Pd$_5$GaP (P4/mmm) was studied in GGA-PBEsol, where its E$_f$ equals -0.61 eV/atom.

Within GGA-PBEsol, Zr$_4$SeS (P$\bar{6}$m2) is found to have an E$_f$ of -1.04 eV/atom.

SrIrIn$_2$ (Cmcm) was studied in LDA, where its E$_f$ equals -0.46 eV/atom.

BaTl$_2$Te$_4$ (Cccm) was studied in LDA (remark: doubtful: it includes the strain energy of another functional's geometry), where its E$_f$ equals -0.52 eV/atom.

Ti$_4$SnGeAs$_2$Te$_4$ (I$\bar{4}$2m) was studied in GAM (remark: doubtful: it includes the strain energy of another functional's geometry), where its E$_f$ equals -0.16 eV/atom.

La$_4$N$_2$Te$_3$ (C2/c) was studied in optB88-vdW (remark: doubtful: it includes the strain energy of another functional's geometry), where its E$_f$ equals -1.71 eV/atom.

Within GGA-PBEsol, NbPdGa (P63/mmc) is found to have an E$_f$ of -0.47 eV/atom.

BSeF (P3m1) was studied in r²SCAN+rVV10 (remark: doubtful: it includes the strain energy of another functional's geometry), where its E$_f$ equals -1.40 eV/atom.